ωB97M-V//r2SCAN+rVV10 run on amorphous Al2O3 with 7.2 OH per nm², reaction [C4H12NSi]* + Mo(cht)(CO)3 → [C4H12NSi]Mo(cht)(CO)2* + CO (Mo(cht)(CO)3 = tricarbonyl(cycloheptatriene)molybdenum) at a full inhibitor layer of bis(dimethylamino)dimethylsilane (bound by SiMe2(NMe2)2 + H* → SiC4H12N* + C2H7N; 1.8 per nm²), less one molecule per cell,, 1.11 nm² cell (remark: not checked against measurements; one patch of a glass that a learned potential made; the slab has a lower form) finished: reaction energy (from the separated reactants to the separated products) = 0.24 eV
ωB97M-V/SMD//B3LYP-D4 with 12 explicit outer waters run on formation of [Ru(C2H4NO2)(H2O)4]²⁺ and 2 H2O from [Ru(H2O)6]³⁺ and C2H4NO2⁻ in aqueous solution, ligand, in any protonation state: acetohydroxamate (remark: this method missed its lab check; the method's mean absolute error on like measurements is 1.8 log units) finished: log10 of the binding constant at 25 °C = 13.6, standard Gibbs energy of reaction at 25 °C = -77.7 kJ/mol
HSE06-D3(BJ)//r2SCAN+rVV10 run on amorphous HfO2 with 6.7 OH per nm², reaction O-[C6H11]* + Hf(NMe2)4 → O-Hf(NMe2)3* + [C6H11]NMe2 (Hf(NMe2)4 = tetrakis(dimethylamido)hafnium) at a full inhibitor layer of 3-hexyne (bound by hexyne + H* → C6H11*; 2.5 per nm²), less one molecule per cell,, 1.19 nm² cell (remark: not checked against measurements; one patch of a glass that a learned potential made; the separated products may be too high) finished: reaction energy (from the separated reactants to the separated products) = -1.07 eV
HISS run on an interstitial O2 molecule in amorphous In-Ga oxide (In:Ga = 2:1), at a site beside a void where it rests at charge 0 as a triplet O2 molecule, with O bonded to no metal, and O bonded to no metal (remark: a learned potential made the glass; not checked against measurements, and a related check on crystals missed; one site in one model) finished: transition level below conduction band (0/-1) = 0.56 eV
r2SCAN+rVV10 with HSE06 band edges run on 1T-hafnium disulfide, interstitial W atom (remark: a lower state may be missing) finished: zero phonon line (electron capture at charge +3) = 1.05 eV, relaxation energy (electron capture at charge +3) = 0.31 eV, mean phonon energy (electron capture at charge +3) = 21 meV, lower bound on the Huang Rhys factor (electron capture at charge +3) = 14.8, classical barrier to nonradiative capture (electron capture at charge +3) = 0.44 eV, emission width at 300 K (electron capture at charge +3) = 0.31 eV
LAK on r2SCAN geometries run on amorphous InGaZnO4 with a low mass density of 5.24 g cm⁻³, O atom (bonded to 2 Ga and 1 Zn; 2.50 Å from the defect) at interstitial H (charge -1; as H on metal; nearest metals Ga at 1.6 Å, Zn at 1.8 Å, Ga at 3.0 Å, Zn at 3.2 Å and Ga at 3.3 Å) (remark: such values missed their lab check; a learned potential made the glass; usually not the lowest form at this charge) finished: quadrupole coupling C_Q of ¹⁷O = 4.43 MHz
r²SCAN run on Mo_Ti in a-Ti35Al15N50, arithmetic mean over sites (remark: not checked against measurements; a learned potential made the glass; some hops differ from the host atom's; sites were chosen for an easy hop of the host's atom) finished: binding energy to a neighbouring Ti vacancy (positive if they attract) = -0.10 eV
LAK + Boltzmann transport with a constant mean free path run on SrAu2Sn2 in P4/nmm, r2SCAN structure (remark: not checked against measurements) finished: transverse orbital magnetoresistance Δρ/ρ (averaged over three axes, with field times mean free path at 100 T nm) = 3.1 %, transverse orbital magnetoresistance Δρ/ρ (averaged over three axes, with field times mean free path at 1000 T nm) = 64 %, longitudinal orbital magnetoresistance Δρ/ρ (averaged over three axes, with field times mean free path at 100 T nm) = 1.3 %, longitudinal orbital magnetoresistance Δρ/ρ (averaged over three axes, with field times mean free path at 1000 T nm) = 18 %